DFT results

Formula, Case, Method, Remark, O 1s XPS binding energy shift (initial-state approximation) referenced to the mean of all O sites in the defect-free film [eV], Defect-induced initial-state shift in the O 1s binding energy of the same atom [eV]
amorphous In-Ga mixed oxide with a molar In-to-Ga ratio of 1:5, "O atom (bonded to 3 Ga; 2.53 Å from the defect) at an O vacancy holding two H (charge 0; as two H on metals; the missing O was bonded to 3 Ga; nearest metals Ga at 2.0 Å, Ga at 2.1 Å, Ga at 2.5 Å, Ga at 3.4 Å and In at 3.5 Å)", r2SCAN, not checked against measurements; a learned potential made the glass; with the core hole its sign may differ, 0.13, -0.02